PBEsol run on CoNi3 (space group I4/mmm) finished: lattice parameter along the a axis = 3.451 Å, c = 6.965 Å, ρ_calc = 9.407 g/cm3, mean distance to the closest neighbouring atom = 2.440 Å
r²SCAN+rVV10 run on C3GeSi6 (space group R3m) finished: lattice parameter along the a axis = 3.112 Å, c = 50.61 Å, ρ_calc = 3.252 g/cm3, mean distance to the closest neighbouring atom = 1.985 Å, shortest center-to-vertex distance in the Ge coordination polyhedron = 2.149 Å, longest Ge bond length in the first coordination shell = 2.149 Å